compound & system & theory & remark & result \\
\hline
the aqueous cleavage of the Si-Ge bond of Si(OH)2F-GeH3 (a cluster model of SiGe) by HF2⁻ & 3 further explicit waters, etchant at 1 mol/L, associative path & ωB97M-V/SMD//B3LYP-D4 & this method missed its lab check; the change with temperature is unreliable; ωB97M-V's barriers for Ge and SiGe are far above those from measured etch rates & Gibbs free energy of activation ΔG‡ at 80 °C for the greatest climb from the reactants or any previously reached minimum 50.9 kJ/mol; log10(k$_{Eyring}$/s⁻¹) per bond at 80 °C with 1 mol/L etchant 5.3 \\
fluorinated monoclinic HfO2(001), with 7.6 bridging F per nm², then modified (O replaced by 2 F: 0.9 per nm²) & recoil ejection of HfF4 from the surface, kick along the outward normal to the group HfF4 as a whole with ligands that it shared with its neighbours, which has 3 Hf-O and 3 F-Hf bonds to the surface and whose Hf lies 1.70 Å below the highest atom, 1.06 nm² cell at 0 K, one trajectory after a recoil of 12.74 eV & r2SCAN molecular dynamics & may be off, as the trajectory didn't conserve energy well & restoring force on HfF$_4$ at 16.79 fs 6.11 eV/Å; restoring force on HfF$_4$ at 37.59 fs 5.06 eV/Å; restoring force on HfF$_4$ at 58.58 fs 4.16 eV/Å; restoring force on HfF$_4$ at 85.58 fs 3.00 eV/Å; restoring force on HfF$_4$ at 117.35 fs 1.15 eV/Å; restoring force on HfF$_4$ at 154.68 fs 0.77 eV/Å \\
aluminum on the silicon site near the interface of Si$_3$N$_4$ on polar-face Al$_{0.25}$Ga$_{0.75}$N & 2.6 Å into the amorphous Si3N4 from interface 1, the metal face, (0001), of Al0.25Ga0.75N against Si3N4, at a site bonded to 4 N & TASK & one site in one model; one charge is only metastable; the glass itself may hold the carrier; involves a charge at which the stack's own anions bond to each other; the defect moves or rebonds away from this site; not converged with the cell's size; the same calculation in HSE06 missed its lab check & E$_t$ − E$_v$ (+2/+1), Al$_{0.25}$Ga$_{0.75}$N 0.65 eV; E$_t$ − E$_v$ (+1/0), Al$_{0.25}$Ga$_{0.75}$N 0.38 eV; E$_t$ − E$_v$ (+1/-1), Al$_{0.25}$Ga$_{0.75}$N 0.43 eV \\
gaseous Zr(OMe)3(SMe) & name: (methanethiolato)trimethoxozirconium & G0W0@ωB97X-D3(BJ)//ωB97X-D3(BJ) & not checked against measurements & IE of occupied level 1, numbered from the top with degenerate levels merged 8.6 eV; IE of occupied level 2, numbered from the top with degenerate levels merged 9.4 eV; IE of occupied level 3, numbered from the top with degenerate levels merged 10.2 eV; IE of occupied level 4, numbered from the top with degenerate levels merged 10.6 eV; IE of occupied level 5, numbered from the top with degenerate levels merged 10.9 eV; IE of occupied level 6, numbered from the top with degenerate levels merged 11.3 eV \\
SnF$_4$(001) & ligand transfer F* + TiCl4 → Cl* + TiFCl3, which hands Cl to a top Sn atom (originally bonded to 6 F; already with 1 Cl in place of as many F), 1.65 nm² cell & r2SCAN+rVV10 & the saddle may be that of another motion & zero-point correction to the activation barrier from the adsorbed state 0.02 eV; ZPVE correction to the saddle-point energy relative to isolated reactants 0.03 eV \\
hydroxylated α-Al$_2$O$_3$(1$\bar{1}$02) surface with 4.1 terminal and 4.1 bridging OH groups per nm² & band of the antisymmetric Si-C stretch of CH3 bonded to Si (mixed with the rock of CH3 bonded to Si; one mode per cell) at the reacting site after the step O-H* + SiMe3(NMe2) → O-SiMe3* + HNMe2, 1.2 nm² cell & r2SCAN+rVV10 & not checked against measurements; the product may have lower forms & out-of-plane IR intensity per cell 0.1 km/mol \\
dissociation of adsorbed HCl into Cl* and H* on Ru(0001) at a Cl precoverage of 6.9 nm⁻² & 1.02 nm² cell & RPBE//rev-vdW-DF2 & any barrier to entering the layer is left out; the saddle is mainly another motion than the bond's breaking & E$_{TS}$ relative to the gas-phase reactant 0.85 eV \\
low quartz (silica) & pair made of a sulfur-for-oxygen substitution and a hydrogen interstitial defect, net spin 0 μB at charge +1 and 1 μB at charge 0, in a metastable form at charge 0 & r2SCAN & one charge is never the lowest (negative U); this method missed its lab check & (0/+1) defect level above the top of the valence band 4.88 eV; (0/+1) defect level below the bottom of the conduction band 1.73 eV \\